First-principles data

TiN(111), with a full layer of O in the places of the next N, and H on one O in three, reaction O-H* + CoCp(CO)2 → O-Co(CO)2* + CpH (CoCp(CO)2 = dicarbonyl(cyclopentadienyl)cobalt), 0.93 nm² cell
functional: RPBE//r²SCAN+rVV10
remark: r2SCAN+rVV10 missed its lab check on barriers; a structure isn't fully relaxed; an approximate top, which may be no true saddle; its electronic state is in doubt; the path was followed in a higher electronic state
activation barrier from the adsorbed state: 1.08 eV
E_TS − E(separated reactants): 1.22 eV